Calculated properties

Crystal, Symmetry, System, Functional, Remark, net spin magnetic moment per cell [μ_B], Maximum site-projected spin moment [μ_B]
GeS2, "I-42d, No. 122", "Ir replacing Ge (Ir_{Ge}), 1-in-10 replacement", DD-RSH-CAM, -, 1, 0.542
MgCdZnO3, "P6_3mc, No. 186", "neutral native Zn interstitial (Zn_{i}), supercell size: 48 atoms", SCAN+rVV10, doubtful, 0.186, 0.009
Mg2SiO4, "Cmc2_1, No. 36", "H replacing O (H_{O}) (site 1 of 4), 1-in-24 replacement", LMBJ, -, 1, 0.139
orthorhombic CuGeO3, "Pmma, No. 51", "Ru replacing Ge (Ru_{Ge}), dopant: Ru, 12.5%", rVV10, not the ground state, 6, 0.606